PBEsol run on Sr2BiSbO6 (space group R-3) finished: cell volume per atom = 15 Å³ per atom
LDA run on orthorhombic W3CrB4 (space group Imm2) finished: density of states within about 0.2 eV of the Fermi energy = 0.443 states/eV per atom